Computed values

- amorphous-phase InGaZnO₄, O atom (bonded to 2 In, 1 Ga and 1 Zn; 3.28 Å from the defect) at an O vacancy holding two H (charge +2; as one H on metal and a hydroxyl; the missing O was bonded to 2 Ga and 1 Zn; nearest metals Ga at 2.0 Å, Zn at 2.1 Å, Ga at 2.5 Å, Ga at 3.1 Å and In at 3.4 Å): r2SCAN meta-GGA (remark: such values missed their lab check; a learned potential made the glass) nuclear quadrupole coupling constant C_Q of ¹⁷O -2.57 MHz, electric field gradient asymmetry parameter 0.55
- amorphous In-Ga-Zn oxide (In:Ga:Zn = 1:3:2), O atom (bonded to 2 In and 1 Ga at 1.85 to 2.22 Å), defect-free, quenched sample 1: HSE06 on r2SCAN geometries (remark: such values missed their lab check; a learned potential made the glass) nuclear quadrupole coupling constant C_Q of ¹⁷O 5.48 MHz
- amorphous In-Ga-Zn oxide (In:Ga:Zn = 4:2:3), O atom (bonded to 4 In; 2.54 Å from the defect) at interstitial H (charge -1; as H on metal; nearest metals Zn at 1.7 Å, In at 2.0 Å, Ga at 2.5 Å, Zn at 3.0 Å and In at 3.1 Å): HSE06 on r2SCAN geometries (remark: such values missed their lab check; a learned potential made the glass; usually not the lowest form at this charge; includes a lasting rearrangement of the glass) nuclear quadrupole coupling constant C_Q of ¹⁷O 2.08 MHz
- amorphous Ga-Zn oxide (Ga:Zn = 1:5), O atom (bonded to 1 Ga and 3 Zn at 1.85 to 2.12 Å), defect-free, quenched sample 2: HSE06 on r2SCAN geometries (remark: such values missed their lab check; a learned potential made the glass) nuclear quadrupole coupling constant C_Q of ¹⁷O -4.02 MHz
- amorphous In-Ga oxide (In:Ga = 1:2), O atom (bonded to 2 In and 1 Ga at 1.93 to 2.15 Å), defect-free, quenched sample 1: HSE06 on r2SCAN geometries (remark: such values missed their lab check; a learned potential made the glass) nuclear quadrupole coupling constant C_Q of ¹⁷O -3.16 MHz
- a-InGaZnO (In:Ga:Zn = 1:1:2), O atom (bonded to 1 In, 1 Ga and 2 Zn; 2.97 Å from the defect) at an O vacancy holding one H (charge +1; as H on metal; the missing O was bonded to 2 In and 2 Zn; nearest metals Zn at 1.8 Å, In at 2.1 Å, In at 2.3 Å, Zn at 2.5 Å and In at 3.1 Å): HSE06 on r2SCAN geometries (remark: such values missed their lab check; a learned potential made the glass) nuclear quadrupole coupling constant C_Q of ¹⁷O -3.38 MHz
- amorphous In-Zn mixed oxide with a molar In-to-Zn ratio of 1:3, O atom (bonded to 1 In and 3 Zn at 1.94 to 2.20 Å), defect-free, quenched sample 2: r2SCAN meta-GGA (remark: such values missed their lab check; a learned potential made the glass) nuclear quadrupole coupling constant C_Q of ¹⁷O 1.59 MHz, electric field gradient asymmetry parameter 0.79
- amorphous Ga-Zn mixed oxide with a molar Ga-to-Zn ratio of 1:1, O atom (bonded to 1 Ga and 2 Zn; 3.59 Å from the defect) at an O vacancy (charge +2; the missing O was bonded to 2 Ga and 2 Zn; nearest metals Ga at 1.8 Å, Ga at 2.4 Å, Zn at 2.5 Å, Zn at 2.8 Å and Zn at 2.8 Å): LAK on r2SCAN geometries (remark: such values missed their lab check; a learned potential made the glass; includes a lasting rearrangement of the glass) nuclear quadrupole coupling constant C_Q of ¹⁷O 5.25 MHz
- a-InGaZnO (In:Ga:Zn = 2:1:2), O atom (bonded to 3 In and 1 Ga; 3.31 Å from the defect) at an O vacancy (charge 0; the missing O was bonded to 1 In and 2 Ga; nearest metals Ga at 1.6 Å, Ga at 1.6 Å, In at 2.7 Å, Ga at 3.2 Å and Zn at 3.3 Å): HSE06 on r2SCAN geometries (remark: such values missed their lab check; a learned potential made the glass) nuclear quadrupole coupling constant C_Q of ¹⁷O -3.64 MHz
- a-InGaZnO (In:Ga:Zn = 5:1:3), O atom (bonded to 3 In; 1.68 Å from the defect) at interstitial H (charge +1; as a hydroxyl; nearest metals In at 2.5 Å, In at 2.6 Å, In at 2.7 Å, In at 2.7 Å and In at 3.0 Å): r2SCAN meta-GGA (remark: such values missed their lab check; a learned potential made the glass) nuclear quadrupole coupling constant C_Q of ¹⁷O -4.03 MHz, electric field gradient asymmetry parameter 0.59
- amorphous In-Ga-Zn oxide (In:Ga:Zn = 5:1:6), O atom (neighbours Zn at 1.95 Å (which has 4 O), Zn at 1.97 Å (4 O), Zn at 1.99 Å (4 O), Ga at 2.10 Å (4 O); 2.45 Å from the defect) at interstitial H (charge -1; as H on metal; nearest metals Ga at 1.6 Å, Ga at 2.4 Å, Zn at 2.4 Å, Zn at 2.9 Å and In at 3.2 Å): HSE06 on r2SCAN geometries (remark: such values missed their lab check; a learned potential made the glass; usually not the lowest form at this charge) nuclear quadrupole coupling constant C_Q of ¹⁷O 1.14 MHz, electric field gradient asymmetry parameter 0.74
- amorphous Ga-Zn mixed oxide with a molar Ga-to-Zn ratio of 2:1, O atom (bonded to 3 Ga at 1.83 to 1.87 Å), defect-free, quenched sample 2: LAK on r2SCAN geometries (remark: such values missed their lab check; a learned potential made the glass) nuclear quadrupole coupling constant C_Q of ¹⁷O 5.17 MHz